compound, symmetry, system, functional, remark, result, measured
NiScC2, Amm2, -, DFT-LDA, -, mean density of states in a window of roughly ±0.2 eV centred on E_F 0.356 states/eV per atom; Fermi-surface average of v_F 3.058 10⁵ m/s; Hill shear modulus 113.1 GPa; Young's modulus (Voigt–Reuss–Hill average) 285.7 GPa; Hill-averaged Poisson ratio 0.263; longitudinal acoustic velocity (polycrystalline average) 8.166 km/s, -
GaAu2TiLa, I-4m2, -, vdW-DF-cx, -, mean density of states in a window of roughly ±0.2 eV centred on E_F 0.791 states/eV per atom, -
SrPt2Zn3, P6/mmm, -, GGA-PBEsol, -, mean density of states in a window of roughly ±0.2 eV centred on E_F 0.345 states/eV per atom; Hill shear modulus 46.10 GPa; Young's modulus (Voigt–Reuss–Hill average) 121.0 GPa; elastic stiffness coefficient c11 148.3 GPa; elastic stiffness coefficient c12 61.01 GPa; elastic stiffness coefficient c13 90.95 GPa, -
SnCd4S3Se2, Imm2, -, HISS, -, mean density of states in a window of roughly ±0.2 eV centred on E_F 0.056 states/eV per atom, -
Al4InAuY, P4/mmm, -, r2SCAN+SOC, -, mean density of states in a window of roughly ±0.2 eV centred on E_F 0.278 states/eV per atom, -
tricopper silicide, Pmmm, -, r²SCAN, -, mean density of states in a window of roughly ±0.2 eV centred on E_F 0.304 states/eV per atom; Fermi-surface average of v_F 8.457 10⁵ m/s; orientationally averaged unscreened plasma frequency 7.774 eV; orientation-averaged ρλ product 8.042 10⁻¹⁶ Ω m², -
Sn2SiC, P3m1, -, r²SCAN, doubtful, mean density of states in a window of roughly ±0.2 eV centred on E_F 0.390 states/eV per atom, -
B2 titanium monoaluminide, Pm-3m, -, GW (G0W0 from PBEsol), -, mean density of states in a window of roughly ±0.2 eV centred on E_F 1.177 states/eV per atom; Fermi-surface average of v_F 2.678 10⁵ m/s, -
RuTi2Zr2, R-3m, -, GGA-PBEsol, -, mean density of states in a window of roughly ±0.2 eV centred on E_F 0.815 states/eV per atom; Hill shear modulus 61.13 GPa; Young's modulus (Voigt–Reuss–Hill average) 159.2 GPa; elastic stiffness coefficient c11 213.4 GPa; elastic stiffness coefficient c12 101.1 GPa; elastic stiffness coefficient c13 88.67 GPa, -
AlAgPtPd, I4/mmm, cell parameters taken from PdPtAgGa, DFT-LDA, -, mean density of states in a window of roughly ±0.2 eV centred on E_F 0.282 states/eV per atom, -
PtNiTa6, Pm-3, -, LAK, -, mean density of states in a window of roughly ±0.2 eV centred on E_F 0.909 states/eV per atom, -
CoYLa, Immm, pressure: 8 GPa, GGA-PBEsol, "doubtful: the average over energy may be far from the value at the Fermi level itself, and can even change the other way", mean density of states in a window of roughly ±0.2 eV centred on E_F 0.906 states/eV per atom, -
LaGe5, Immm, -, r2SCAN+SOC, -, mean density of states in a window of roughly ±0.2 eV centred on E_F 0.402 states/eV per atom, -
In4IrCoSr2, Amm2, -, vdW-DF2, doubtful: it relaxed to a cell whose proportions differ from the given one's by over 8%, mean density of states in a window of roughly ±0.2 eV centred on E_F 0.690 states/eV per atom, -
CuAl, Cmcm, -, TPSS, -, mean density of states in a window of roughly ±0.2 eV centred on E_F 0.281 states/eV per atom; Fermi-surface average of v_F 9.739 10⁵ m/s, -
IrMo2Si3, P4/mmm, +3% biaxial strain parallel to (110), AM05, -, mean density of states in a window of roughly ±0.2 eV centred on E_F 0.660 states/eV per atom; total energy per atom referenced to zero strain 23.34 meV atom⁻¹; ⟨σ_∥⟩ (tension positive) 8.597 GPa, -
Mo5Lu, P4/mmm, cell parameters taken from LaMo5, LDA+U+SOC, -, mean density of states in a window of roughly ±0.2 eV centred on E_F 0.851 states/eV per atom, -
Sn4NiCo2, R-3m, cell parameters taken from Co2AgSn4, GGA-PBEsol, -, mean density of states in a window of roughly ±0.2 eV centred on E_F 0.707 states/eV per atom, -
ScCaS2, R-3m, -, SCAN, -, mean density of states in a window of roughly ±0.2 eV centred on E_F 0.421 states/eV per atom; Fermi-surface average of v_F 5.122 10⁵ m/s, -
InFe2Mn, Fm-3m, -, GGA-PBEsol, -, mean density of states in a window of roughly ±0.2 eV centred on E_F 0.752 states/eV per atom; Fermi-surface average of v_F 1.585 10⁵ m/s; degree of spin polarisation around E_F 82.24 %; maximum spin magnetic moment on a single atom 2.772 Bohr magnetons, -
A15 wolfram, -, uniaxially strained by +0.5% along [110], GGA-PBEsol, -, mean density of states in a window of roughly ±0.2 eV centred on E_F 0.309 states/eV per atom; total energy per atom referenced to zero strain 0.398 meV atom⁻¹; uniaxial tensile stress (negative in compression) 1.603 GPa, -
WTaHf, Imma, -, GGA-PBEsol, -, mean density of states in a window of roughly ±0.2 eV centred on E_F 1.118 states/eV per atom; Hill shear modulus 69.58 GPa; Young's modulus (Voigt–Reuss–Hill average) 187.1 GPa; orientationally averaged unscreened plasma frequency 4.590 eV; orientation-averaged ρλ product 9.609 10⁻¹⁶ Ω m²; Hill-averaged Poisson ratio 0.344, -
RhMoHfTa, P4mm, -, HSEsol, -, mean density of states in a window of roughly ±0.2 eV centred on E_F 0.345 states/eV per atom, -
Sc3GeSe2, Immm, +3% uniaxial strain along [100], HSE12, -, mean density of states in a window of roughly ±0.2 eV centred on E_F 0.239 states/eV per atom; total energy per atom referenced to zero strain 7.214 meV atom⁻¹; uniaxial tensile stress (negative in compression) 3.763 GPa, -
RhNbSb, F-43m, -, r2SCAN+SOC, -, mean density of states in a window of roughly ±0.2 eV centred on E_F 1.397 states/eV per atom, -
Cu4PtRuMg2, I4/mmm, -, GGA-PBEsol, -, mean density of states in a window of roughly ±0.2 eV centred on E_F 0.581 states/eV per atom; degree of spin polarisation around E_F -8.54 %; Hill shear modulus 57.46 GPa; Young's modulus (Voigt–Reuss–Hill average) 152.6 GPa; elastic stiffness coefficient c11 228.9 GPa; elastic stiffness coefficient c12 75.12 GPa, -
V2MoZn, P4/nmm, -, DFT-LDA, -, mean density of states in a window of roughly ±0.2 eV centred on E_F 1.061 states/eV per atom; degree of spin polarisation around E_F 21.02 %; maximum spin magnetic moment on a single atom 0.556 Bohr magnetons, -
Pt3SSe2Te3, P3m1, -, rVV10, doubtful, mean density of states in a window of roughly ±0.2 eV centred on E_F 0.353 states/eV per atom, -
C38-type manganese aluminum germanide, -, uniaxially strained by -1% along [001], AM05, -, mean density of states in a window of roughly ±0.2 eV centred on E_F 0.503 states/eV per atom; degree of spin polarisation around E_F -6.37 %; maximum spin magnetic moment on a single atom 2.112 Bohr magnetons, "unstrained MnAlGe (Cu2Sb type, P4/nmm): ordered moment 1.7 μB (for Mn, M(I) site)"
Mn2Al, I4/mcm, -, rSCAN, not the ground state; doubtful, mean density of states in a window of roughly ±0.2 eV centred on E_F 1.105 states/eV per atom, -
ZnTiZr2, P42/mmc, -, MS-B86bl, -, mean density of states in a window of roughly ±0.2 eV centred on E_F 0.988 states/eV per atom, -
Ga2Au2Ba, I4/mmm, uniaxially strained by +1.5% along [001], mBEEF, -, mean density of states in a window of roughly ±0.2 eV centred on E_F 0.519 states/eV per atom; total energy per atom referenced to zero strain 1.217 meV atom⁻¹; uniaxial tensile stress (negative in compression) 1.024 GPa, -